{"formula": "4H-carborundum", "case": "pair made of As on the Si site and vanadium on the Si site, 4H polytype, charge +1, spin 1/2, on the hexagonal site of Si and the quasi-cubic site of Si, about Cs symmetry, nucleus: C with 2 Si at 1.90 Å, 1 As at 1.91 Å and 1 V at 2.02 Å, 2.02 Å from the atom with the most spin", "xc": "r²SCAN on HSE06 geometries", "remark": "in a test radical the isotropic part was over 25% off the all-electron value", "isotropic ¹³C hyperfine coupling a [MHz]": -16.5, "axial ¹³C hyperfine coupling b (A∥ = a + 2b) [MHz]": 1.03}
{"formula": "reaction Rh(Me-amd)(CO)2* → Rh(Me-amd)(CO)* + CO* on Rh(111) precovered with 10.2 Si per nm²", "case": "1.57 nm² cell, Me-amd: N,N'-dimethylacetamidinate", "xc": "rev-vdW-DF2", "remark": "the barrier may be too high, as the path starts above the reactants' lowest state", "Rh-C distance in the transition state (breaking bond) [Å]": 2.83, "magnitude of the transition state's imaginary frequency (rigid slab) [cm-1]": 107, "net Bader charge on the adsorbate in the transition state [e]": -1.62, "zero-point correction to the forward barrier [eV]": -0.03}
{"formula": "gaseous Al(acac)2", "case": "name: bis(acetylacetonato)aluminium", "xc": "G0W0@ωB97X-D3(BJ)//ωB97X-D3(BJ)", "remark": "not checked against measurements", "binding energy of occupied level 25 (counted from the highest, with levels of like energy grouped) [eV]": 15.3, "binding energy of occupied level 26 (counted from the highest, with levels of like energy grouped) [eV]": 15.7, "binding energy of occupied level 27 (counted from the highest, with levels of like energy grouped) [eV]": 15.8, "binding energy of occupied level 28 (counted from the highest, with levels of like energy grouped) [eV]": 16.2, "binding energy of occupied level 29 (counted from the highest, with levels of like energy grouped) [eV]": 17.2, "binding energy of occupied level 30 (counted from the highest, with levels of like energy grouped) [eV]": 17.3}
{"formula": "pristine Mo(110)", "case": "C atom (bonded to H and 2 C, and to Mo of the surface; C-C 1.44 to 1.47 Å, C-surface Mo 2.17 Å; one of 3 alike) of intact adsorbed NiCp2, coverage 0.89 × 10¹⁴ cm⁻²", "xc": "r²SCAN ΔSCF on r²SCAN+rVV10 geometries", "remark": "its lab check passed, but had no case like this; partly dissociated, with a bond stretched by over 18%; at best metastable, as a reacted form is lower", "core-level C 1s binding energy (from the Fermi level, calibrated to one measured line) [eV]": 283.92}
{"formula": "Hf–O bond-breaking reaction of the HfO2 model cluster Hf(OH)3-OHf(OH)3 with HO2⁻ (O–O bond retained) in water", "case": "with 3 extra explicit water molecules and 1 M etchant, route where the new group first attaches to the metal", "xc": "B3LYP-D4/C-PCM", "remark": "this method missed its lab check; the metal has fewer neighbors than in many solids, so may react far more easily than its film; the metal may hold too few waters; ωB97M-V's barriers on metals are below measured ones; forms with a further bridge, which can be much lower, were left out", "Gibbs energy rise at 25 °C (between the two points that set ωB97M-V's barrier) [kJ/mol]": 37.4}
{"formula": "rupture of the Si–N bond of Si(NH2)2(OH)-N(SiH3)2 (a molecular model of silicon nitride) by the HF2⁻ anion together with the NH4⁺ cation in water", "case": "associative mechanism, 3 additional explicit waters, preformed etchant complex at 1 mol/L", "xc": "ωB97M-V/SMD//B3LYP-D4", "remark": "this method missed its lab check", "electronic energy of the reactant complex relative to the separated reactants [kJ/mol]": -63.4, "electronic energy of the first transition state relative to the separated reactants (Si-F forms) [kJ/mol]": -39.4, "electronic energy of the first intermediate relative to the separated reactants (adduct) [kJ/mol]": -108.3, "electronic energy of the second transition state relative to the separated reactants (2 H transfers) [kJ/mol]": -52.0, "electronic energy of the second intermediate relative to the separated reactants (adduct) [kJ/mol]": -93.5, "electronic energy of the third transition state relative to the separated reactants (Si-F forms) [kJ/mol]": -59.6}
{"formula": "Si(111) with a full monolayer of OH in on-top sites", "case": "Cl atom (no bond to the surface; accepting 3 H bonds from O) of reacted ZrCl4 (split into Cl3Zr (on O) and Cl (with no bond to the surface)), coverage 0.87 × 10¹⁴ cm⁻²", "xc": "HSE06 ΔSCF on r²SCAN+rVV10 geometries", "remark": "its lab check passed, but had no case like this; an idealized termination; other products may be lower", "core-level Cl 2p3/2 binding energy (from the vacuum level of the adsorbate-free surface, calibrated to one measured line) [eV]": 202.02}
{"formula": "monoclinic hafnia", "case": "substitutional technetium on the hafnium site, charge +2, spin 1/2, about C1 symmetry, nucleus: Tc with 7 O at 1.82 to 2.27 Å, part of the defect and with the most spin", "xc": "PBEsol on HSE06 geometries", "remark": "not checked against measurements", "quadrupole coupling eQVzz/h of ⁹⁹Tc [MHz]": 57.9}
{"formula": "amorphous In-Ga-Zn oxide (In:Ga:Zn = 2:3:1)", "case": "O atom (bonded to 2 Ga and 1 Zn; 3.47 Å from the defect) at an O vacancy holding one H (charge -1; as H on metal; the missing O was bonded to 1 In, 2 Ga and 1 Zn; nearest metals Zn at 1.6 Å, Ga at 2.0 Å, Ga at 2.1 Å, In at 2.5 Å and Ga at 2.9 Å)", "xc": "LAK on r²SCAN geometries", "remark": "such values missed their lab check; a learned potential made the glass; it may ionize in a larger cell; metals trap two of the electrons, and in HSE06 such forms are almost never as stable as charge +1", "quadrupole coupling C_Q of ¹⁷O [MHz]": 4.34}
{"formula": "Pca2_1 Hf0.5Zr0.5O2(111) ferroelectric capacitor with Pt(111) electrodes under short-circuit boundary conditions", "case": "6 cation planes thick, ordered alloy, fcc Pt strained to fit the film, abrupt single-domain model, polarization counted from cubic fluorite, with 1/2 O added for each outermost cation at its top interface, polarized away from the top interface, at the interface that the polarization points toward", "xc": "r²SCAN+rVV10", "remark": "not checked against measurements; an electrode reconstructed", "distance from the film's outermost cations to the electrode's first plane [Å]": 2.77, "buckling of the electrode's first plane [Å]": 0.33, "Bader charge of the nearer half of the electrode [e/nm²]": -1.45, "mean Bader charge of the film's outermost O [e]": -1.22, "greatest height of the film's O beyond its outermost cations [Å]": 0.86}
{"formula": "hfac⁻ formation by DEA to gaseous CuF(1,1,1,5,5,5-hexafluoropentane-2,4-dionato), with CuF as the neutral co-fragment", "case": "hfac: hexafluoroacetylacetonato", "xc": "ωB97M-V//ωB97X-D3(BJ)", "remark": "not checked against measurements", "thermochemical threshold energy at 0 K [eV]": -0.81}
{"formula": "orthorhombic TiSi (titanium monosilicide)", "sg": "Pnma", "case": "dissolved Nb, chemical-potential range limited by precipitation of the pure elements or by vacancies forming spontaneously, without other compounds as competing phases", "xc": "r2SCAN", "remark": "this method missed its lab check", "equilibrium activation energy of diffusion by Ti vacancies, from its most stable site (Ti-rich) [eV]": 7.23, "equilibrium activation energy of diffusion by Ti vacancies, from its most stable site (Si-rich) [eV]": 5.62}
{"formula": "a-InGaZnO (In:Ga:Zn = 4:1:1)", "case": "In atom (neighbours O at 2.12, 2.15, 2.18, 2.21 and 2.22 Å; H at 1.80 Å; nearest metal In at 3.00 Å; 1.8 Å from the defect) at an O vacancy with one H 4.0 Å away (charge -1; as H on metal; the missing O was bonded to 4 In; the metals nearest to the vacant site are In at 1.7 Å, In at 1.9 Å, In at 2.0 Å, Zn at 3.7 Å and Ga at 3.8 Å)", "xc": "r2SCAN", "remark": "such values missed their lab check, which had only other elements; a learned potential made the glass; metals trap two of the electrons, and in HSE06 such forms are almost never as stable as charge +1", "quadrupole coupling C_Q of ¹¹⁵In [MHz]": -161, "field-gradient asymmetry η": 0.23}
{"formula": "β-Si3N4", "sg": "P63/m", "case": "P on Si's site next to P on Si's site, net spin 0 μB at charge 0 and 1 μB at charge -1", "xc": "HSE06", "remark": "it has rearranged away from the named sites; one charge is never the lowest (negative U); such barriers missed their lab check, and real ones can be far lower", "classical capture barrier from the configuration-coordinate curves (hole capture at charge -1) [eV]": 2.08}
{"formula": "zinc-blende InP", "sg": "F-43m", "case": "C on P's site next to Cd on In's site, charge -1, spin 1/2, about C3v symmetry, nucleus: In with 4 P at 2.55 to 2.57 Å, 6.57 Å from the atom with the most spin, mean of 3 alike", "xc": "PBEsol on HSE06 geometries", "remark": "the isotropic part lacks core polarization", "isotropic ¹¹⁵In hyperfine coupling a [MHz]": 7.67, "axial ¹¹⁵In hyperfine coupling b (A∥ = a + 2b) [MHz]": 4.25}
{"formula": "substitutional Cu on the Si sublattice at the Σ3 (112)[1-10] symmetric tilt boundary in fluorite CoSi2", "case": "0.96 solute atoms/nm²", "xc": "PBEsol + Landauer transport", "remark": "the same calculation in r2SCAN missed its lab check on pure metals' clean boundaries; may not be converged", "specific resistance added to the clean boundary's [fΩ m²]": 0.050, "specific resistance [fΩ m²]": 1.65, "mean electron reflection probability [%]": 57.4, "Landauer conductance per area [×10¹⁵ S/m²]": 0.3480}
{"formula": "tetragonal CuAl2 (copper dialuminide)", "sg": "I4/mcm", "case": "randomly placed Pt atoms on Cu sites, defect-to-lattice-site ratio 11.9:100, corresponding to 36% of the copper positions", "xc": "PBEsol", "density of states at the Fermi level [states/(eV atom)]": 0.36}
{"formula": "the reactant complex of the gas-phase ligand exchange Co(tmeda)Cl2 + SiH3N(CH3)2 → Co(N(CH3)2)(tmeda)Cl + SiH3Cl", "case": "quartet; tmeda: tetramethylethylenediamine", "xc": "ωB97X-D3(BJ)", "Co-Cl distance (bond that the reaction breaks) [Å]": 2.30, "Co-Cl Mayer bond order (bond that the reaction breaks)": 0.72, "Si-N distance (bond that the reaction breaks) [Å]": 1.79, "Si-N Mayer bond order (bond that the reaction breaks)": 0.88, "Co-N distance (bond that the reaction forms) [Å]": 2.24, "Co-N Mayer bond order (bond that the reaction forms)": 0.30}
{"formula": "zinc blende aluminium arsenide", "sg": "F-43m", "case": "Ge on the As site (Ge_As), charge state +1, 2 unpaired electrons, free-carrier scattering neglected, defect concentration 1 × 10²⁰ cm⁻³", "xc": "HSE06 (partly with r²SCAN force constants) + T-matrix and Boltzmann transport", "remark": "the same calculation in r2SCAN missed its lab check on dopants that give free carriers; the defect's scattering is probably a little low; leaves out scattering by the defect's spin or reorientation; rough, as its electronic state depends on the k-points", "lattice thermal conductivity at 300 K (free paths limited by boundaries to 20 nm) [W/(m K)]": 6.45, "lattice thermal conductivity at 300 K (free paths limited by boundaries to 100 nm) [W/(m K)]": 12.4, "lattice thermal conductivity at 300 K (free paths limited by boundaries to 1000 nm) [W/(m K)]": 21.0}
{"formula": "ordered Hf0.5Zr0.5O2", "sg": "Pc", "case": "La-W pair (La_Zr–W_Hf), polar orthorhombic phase, Hf and Zr in alternate (001) planes, charge 0, spin 1/2, about C1 symmetry, nucleus: Zr with 7 O at 2.03 to 2.26 Å, 3.46 Å from the atom with the most spin", "xc": "DD-PBE0 on HSE06 geometries", "net spin on the atom (in its Voronoi cell) [electrons]": 0.004}
{"formula": "H3PO4 + Si(OH)3(OGeF3) → P(O)(OH)2(OGeF3) + Si(OH)4 (in water)", "case": "undissociated solutes at 1 mol L⁻¹ in pure water, no explicit solvent molecules", "xc": "ωB97M-V/SMD//B3LYP-D4", "remark": "checked against only a few measurements", "Gibbs energy of reaction at 25 °C [kJ/mol]": 16.5, "electronic energy of reaction [kJ/mol]": 17.9}
{"formula": "Si3Ge:S (P-4m2, [S] = 7.5×10²⁰ cm⁻³, 2.08% of Si sites)", "case": "ordered alloy, periodic neutral dopants, 2Si+2Ge neighbor site, undoped r2SCAN lattice parameters, site sym. mm2, w/o SOC", "xc": "HSE06 on r²SCAN geometries", "remark": "not checked against measurements", "calculated band gap of the undoped host [eV]": 0.908}
{"formula": "one F atom replacing one O atom in amorphous In-Ga-Zn oxide (In:Ga:Zn atomic ratio 3:1:1)", "case": "on a fourfold-coordinated O site with Zn (2.00, 2.06 Å) and In (2.12, 2.21 Å) neighbors in the defect-free host", "xc": "HSE06 (relaxed in HSE06)", "remark": "a learned potential made the glass; not checked against measurements; one site in one model", "Fermi level, counted upwards from the conduction band minimum, at which the ion takes two electrons and parts into a neutral O vacancy and a distant ion (charge +1) [eV]": 0.82}
{"formula": "cyclo[CH(SiI)CHCHCHCH]* + * → cyclo[CH(Si)CHCHCHCH]* + I* on Ni/Si-terminated NiSi(010), Miller indices referred to axes with b < a < c", "xc": "RPBE//rev-vdW-DF2", "remark": "the saddle has no imaginary mode on a rigid slab", "activation barrier from the adsorbed reactant [eV]": 0.47}
{"formula": "F⁻-induced rupture of the Si–Si bond in the model silicon cluster SiF3-SiH3 in water with NH4⁺ present", "case": "associative mechanism, 3 additional explicit waters, preformed etchant complex at 1 mol/L", "xc": "ωB97M-V/SMD//B3LYP-D4", "remark": "this method missed its lab check; no saddle was found, so a constrained structure stands in for it", "Gibbs energy of the first transition state relative to the separated reactants (Si-F forms, 25 °C) [kJ/mol]": 29.4}
{"formula": "rutile (titanium(IV) oxide)", "case": "Cr on the Ti site (Cr_Ti), charge 0, spin 1, about C2 symmetry, nucleus: Ti with 6 O at 1.85 to 2.09 Å, 3.55 Å from the atom with the most spin, mean of 2 alike", "xc": "HSE06", "remark": "hardly checked against measurements for such a metal", "principal ⁴⁷Ti hyperfine value (smallest in size) [MHz]": -0.64, "principal ⁴⁷Ti hyperfine value (middle in size) [MHz]": -0.67, "principal ⁴⁷Ti hyperfine value (largest in size) [MHz]": -1.39, "core-polarization part of the isotropic ⁴⁷Ti hyperfine coupling [MHz]": 0.23}
{"formula": "surface-hydroxylated α-Al2O3(0001) with bridge-bonded OH at an areal density of 15.3 nm⁻²", "case": "band of the C-H stretch of CH bonded to two C (5 modes per cell) at the reacting site after the step O-H* + SiPh(OMe)3 → O-SiPh(OMe)2* + MeOH, A_cell = 1.4 nm²", "xc": "r²SCAN+rVV10", "remark": "such values missed their lab check in r2SCAN+rVV10; the product may have lower forms", "harmonic wavenumber of the band's lowest mode [cm-1]": 3135, "harmonic wavenumber of the band's highest mode [cm-1]": 3170}
{"formula": "In2O3 in the amorphous state", "case": "O atom (bonded to 4 In at 2.21 to 2.38 Å), pristine structure from quench run 6", "xc": "LAK on r²SCAN geometries", "remark": "such values missed their lab check; a learned potential made the glass", "quadrupole coupling C_Q of ¹⁷O [MHz]": 2.74}
{"formula": "polar orthorhombic HfO2 (space group 29) with cation-site La at 6.25% and compensating O vacancies on 1.56% of the O sublattice", "case": "(111) film with ε_xx = ε_yy = +2% in the film plane, one Hf30La2O63 SQS supercell, all polar units switched together via the tetragonal phase", "xc": "r²SCAN+rVV10", "remark": "this method missed its lab check; the tetragonal structure is distorted; real films switch at far lower fields", "intrinsic coercive field from the path's steepest slope (forward) [MV/cm]": 20.7, "intrinsic coercive field from the path's steepest slope (backward) [MV/cm]": 6.5}
{"formula": "Ba/W co-doped orthorhombic Pbcn Hf0.5Zr0.5O2 with 6.25% Ba and 6.25% W on the cation sites", "case": "0 GPa, Hf14Zr14Ba2W2O64 quasirandom supercell, single configuration", "xc": "PBEsol", "remark": "not checked against measurements", "calculated band gap (counting any defect levels) [eV]": 2.85}
{"formula": "cubic AlOs", "sg": "Pm-3m", "case": "Cu diffusing by the vacancy mechanism, substitutional on the Os site, paired with V_Os", "xc": "PBEsol on r²SCAN geometries", "remark": "not checked against measurements", "solute-vacancy binding energy (positive if they attract) [eV]": 0.24}
{"formula": "low-cristobalite SiO2(101) (single-silanol coverage: 4.9 nm⁻²)", "case": "band of the antisymmetric Si-O stretch of O bonded to two Si (one mode per cell) at the reacting site after the step O-H* + SiMe3(NMe2) → O-SiMe3* + HNMe2, A_cell = 1.6 nm²", "xc": "r²SCAN+rVV10", "remark": "not checked against measurements; the product may have lower forms", "infrared intensity (per cell, field normal to the surface) [km/mol]": 330}